r2SCAN predicts that V2Co3RhGa2 [No. 224] has a mean atomic volume of 12 Å3/atom.